First-principles data

A Ga atom (bonded to 4 O; 3.89 Å from the defect) at an O vacancy with one H 2.6 Å away (charge -1; as H on metal; the missing O was bonded to 3 In; the metals nearest to the vacant site are In at 1.5 Å, In at 2.0 Å, In at 2.3 Å, Ga at 3.1 Å and Zn at 3.2 Å) in In-Ga-Zn oxide (amorphous, 2:3:1 metal atomic ratio) was studied in HSE06 on r2SCAN geometries (remark: such values missed their lab check; a learned potential made the glass; metals trap two of the electrons, and in HSE06 such forms are almost never as stable as charge +1), where its quadrupole coupling C_Q of ⁷¹Ga equals 8.3 MHz. Within HSE, the complex formed by phosphorus incorporated on the carbon sublattice and titanium incorporated on the silicon sublattice in 4H-SiC (4H polytype, charge 0, spin 1/2, on the quasi-cubic site of C and the quasi-cubic site of Si, about Cs symmetry, nucleus: Si with 4 C at 1.83 to 1.90 Å, 3.23 Å from the atom with the most spin, mean of 2 alike) (remark: not fully relaxed; the isotropic part lacks core polarization) is found to have a principal ²⁹Si hyperfine value (smallest in size) of -13.2 MHz, a principal ²⁹Si hyperfine value (middle in size) of -13.9 MHz and a principal ²⁹Si hyperfine value (largest in size) of -16.7 MHz.